DFT results

formula, system, functional, Wiberg bond order (WBO) of the silicon–bromine bond to the leaving group, IAO net charge q(Si) of the central atom [e], partial charge on the leaving bromine from intrinsic atomic orbital analysis [e], Wiberg bond index of the newly formed Si–F bond
intermediate in the aqueous cleavage of the Si-Br bond of Si(SiH3)3-Br (a cluster model of silicon after a halogen's etch) by HF2⁻, "2 further explicit waters, etchant at 1 mol/L, associative path; at this point: adduct", ωB97M-V/SMD//B3LYP-D4, 0.24, 0.45, -0.70, 0.46